DFT results

SnGe3TeSe3 (Pm), (001)-plane biaxial strain: +2.4% / optB86b-vdW / hole mass (harmonic mean over directions): 0.519 m_e
SnSi2O6 (C222), cell parameters taken from GeSi2O6 / optB88-vdW (remark: doubtful) / hole mass (harmonic mean over directions): 2.037 m_e
SnSi3 (Fmm2), uniaxial strain ∥ [001]: +3% / LDA / lowest optical phonon at the zone centre (negative if imaginary): 100.1 cm⁻¹
rock-salt magnesium selenide (Fm-3m) / PW91 / volume: 20.8 Å³ per atom
Ba2TiVS6 (P-3m1), -2% biaxial strain in the (0001) plane / r²SCAN / largest spin moment on one atom: 0.650 μB
AlNbO4 (aluminum niobate) (Cmmm), (001)-plane biaxial strain: +1% / PET-OMat-S (machine-learned potential) / energy relative to the unstrained cell: 2.553 meV/atom / mean in-plane stress, positive in tension: 3.718 GPa
Cd3ZnSe2Te2 (Cm), -2% uniaxial strain along [001] / PET-OMat-S+D3(BJ) (machine-learned potential) / volume: 29.7 Å³ per atom
Sn7Si3 (R3m) / PBEsol / volume: 30.0 Å³ per atom
Ta2WMo3 (Amm2), under +6.75% shear between [001] and [100] / r²SCAN / mean distance to the nearest neighbour: 2.637 Å / shortest distance from Ta to its first shell of neighbours: 2.686 Å / longest distance from Ta to its first shell of neighbours: 2.875 Å
TiNb2MoN4 (P3m1), (11-20)-plane biaxial strain: -1% / PBEsol / density of states within about 0.2 eV of the Fermi level: 0.388 states/eV per atom / energy relative to the unstrained cell: 4.345 meV/atom / mean in-plane stress, positive in tension: -6.942 GPa
Pb3STe2 (I4/mmm), (001)-plane biaxial strain: -1.6% / PBE (remark: doubtful: the gap is so narrow that the bands may be inverted) / hole mass (harmonic mean over directions): 0.108 m_e
Fe6CoNi (Amm2) / EAM (force field) (remark: without LO-TO splitting) / highest zone-center phonon frequency: 315 cm⁻¹
SnGeSb4Te8 (Cm) / PBE+D3(BJ) (remark: doubtful: the gap is so narrow that the bands may be crossed or inverted) / computed smallest direct gap: 0.212 eV
KW3O9 (P6mm), uniaxial strain ∥ [0001]: +2.4% / PBE / lattice constant a: 7.452 Å / lattice constant c: 3.940 Å / density: 6.438 g/cm³ / mean distance to the nearest neighbour: 2.041 Å / shortest distance from W to its first shell of neighbours: 1.929 Å / longest distance from W to its first shell of neighbours: 1.976 Å
HfNbP2 (P-3m1), 25% unlike-species pairs, P-3m1 ordering / r²SCAN (remark: doubtful: it includes the strain energy of another functional's geometry) / energy relative to the P-6m2 order: 11.00 meV/atom
In3GaAl2N6 (Cm), +2.4% biaxial strain in the (001) plane, other dimensions held / r²SCAN / mean electron effective mass: 0.14 electron masses